DFT results

tetragonal C12H8CdN2O4S (P-421m) by HSE06 -> calculated minimum vertical gap between the valence and conduction bands 3.28 eV, bandgap calculated with spin–orbit coupling (SOC) 3.28 eV
monoclinic MgFeVMo3O14 (P21) by HSE06 -> calculated minimum vertical gap between the valence and conduction bands 3.75 eV
monoclinic Bi2TeO6 (P21/c) by HSE06 -> calculated minimum vertical gap between the valence and conduction bands 5.03 eV, bandgap calculated with spin–orbit coupling (SOC) 4.47 eV, calculated smallest direct gap including spin–orbit coupling (SOC) 4.59 eV
triclinic C26H36N4O8Zn (P-1) by HSE06 -> calculated minimum vertical gap between the valence and conduction bands 4.32 eV, bandgap calculated with spin–orbit coupling (SOC) 4.31 eV
orthorhombic CuPtRhS4 (Imma) by HSE06 -> calculated minimum vertical gap between the valence and conduction bands 1.54 eV, bandgap calculated with spin–orbit coupling (SOC) 1.34 eV, calculated smallest direct gap including spin–orbit coupling (SOC) 1.57 eV
monoclinic KAgScBr6 (C2) by HSE06 -> calculated minimum vertical gap between the valence and conduction bands 1.24 eV
cubic Pb2MnTeO6 (Fm-3m) by HSE06 -> calculated minimum vertical gap between the valence and conduction bands 2.42 eV, bandgap calculated with spin–orbit coupling (SOC) 2.21 eV
Cs2PdAt2Cl4 (I4/mmm) by HSE06 -> calculated minimum vertical gap between the valence and conduction bands 1.55 eV, bandgap calculated with spin–orbit coupling (SOC) 0.85 eV, calculated smallest direct gap including spin–orbit coupling (SOC) 1.20 eV